First-principles data

With r²SCAN, we obtain for boehmite (AlO(OH)) (Cmc2_1, no. 36) a bulk modulus of 111 GPa. Experimentally, AlO(OH) (phase not stated) has a bulk modulus of 134 GPa. Calculations on NaYTe2 (R-3m, no. 166) with r2SCAN+rVV10 yield a bulk modulus of 34 GPa. Calculations on LiY2I3 (I4/mmm, no. 139) with r2SCAN+rVV10 yield a bulk modulus of 27 GPa. With r²SCAN, we obtain for Ba3SiO (Pnma) a bulk modulus of 41 GPa. With r2SCAN+U, we obtain for CaMoO4 (Ia-3d, no. 230) a bulk modulus of 54 GPa. Experiment gives CaMoO4 (tetragonal, I41/a) a bulk modulus of 80.17 GPa (single crystal, 298 K, Hill average of single-crystal constants, adiabatic, ultrasonic pulse). Calculations on ScHf7TiN11 (Cm) with GGA-PBEsol yield a bulk modulus of 239 GPa. With r²SCAN, we obtain for KMnS2 (C2/c) a bulk modulus of 15 GPa. Calculations on Ra4Nb6O13 (I4/mmm) with GGA-PBEsol yield a bulk modulus of 152 GPa. With r2SCAN+rVV10, we obtain for BaIr2Al2 (P4/nmm, no. 129) a bulk modulus of 55 GPa. With r²SCAN, we obtain for Sc6Rh8Pb3 (P3m1) a bulk modulus of 143 GPa. Calculations on ScIrO4 (P21/c) with r²SCAN yield a bulk modulus of 193 GPa. With r²SCAN, we obtain for Mo4N5 (C2/m) a bulk modulus of 333 GPa. Calculations on FrPrF4 (Pnma, no. 62) with r2SCAN+rVV10 yield a bulk modulus of 63 GPa. Calculations on USc6C6 (R-3, no. 148) with r²SCAN yield a bulk modulus of 128 GPa. With r²SCAN, we obtain for BaSnAs2 (C2/c, no. 15) a bulk modulus of 38 GPa. Calculations on SnGe3(SeO3)8 (P-1, no. 2) with r2SCAN+rVV10 yield a bulk modulus of 39 GPa. With r2SCAN+rVV10, we obtain for Na2Au (I4/mcm, no. 140) a bulk modulus of 28 GPa. Calculations on La3AsP2 (P-3m1, no. 164) with r2SCAN+rVV10 yield a bulk modulus of 76 GPa. Calculations on BeV2O6 (P4_32_12, no. 96) with r2SCAN+U yield a bulk modulus of 3 GPa. Calculations on AgAlGe2S4 (P2_1/c, no. 14) with r2SCAN+rVV10 yield a bulk modulus of 40 GPa. Calculations on Zr3N4 (I4_132, no. 214) with r²SCAN yield a bulk modulus of 190 GPa. In experiments on Zr3N4 (cubic, I-43d), the bulk modulus is 224 GPa. Calculations on LaNi2Zn5 (Immm) with r²SCAN yield a bulk modulus of 86 GPa. Calculations on Ag7ZnMnGa7O8S8 (P1, no. 1) with r²SCAN yield a bulk modulus of 57 GPa. With r²SCAN, we obtain for Zr3Pt2CuInSn2 (Imm2, no. 44) a bulk modulus of 130 GPa. With r²SCAN, we obtain for PdCu3Ga2 (P-3m1, no. 164) a bulk modulus of 151 GPa. With r²SCAN, we obtain for RbAlP2 (P2_12_12_1, no. 19) a bulk modulus of 32 GPa. Calculations on Cs2Zr7Ta2C6Bi4 (P-1, no. 2) with r²SCAN yield a bulk modulus of 47 GPa. Calculations on PtTi4O10 (I4_1/a, no. 88) with r2SCAN+U yield a bulk modulus of 188 GPa. Calculations on B3AsP2 (P3m1, no. 156) with r²SCAN yield a bulk modulus of 159 GPa. Calculations on Co5ZnGa4 (P4/mmm, no. 123) with r²SCAN yield a bulk modulus of 159 GPa. Calculations on MnTi3O7 (P-1) with r²SCAN yield a bulk modulus of 179 GPa. Calculations on Nd2Ni2In (I4_1/amd, no. 141) with r²SCAN yield a bulk modulus of 75 GPa.